Simulation summary

r2SCAN with semicore states gives an O atom (bonded to 2 In and 1 Ga at 1.90 to 2.42 Å) in a-InGaZnO4 (cooling rate 270 K/ps) (defect-free, melt-quenched sample 3) (remark: such values missed their lab check; a learned potential made the glass; the sign means little, as η is near 1) a ¹⁷O C_Q of -3.93 MHz.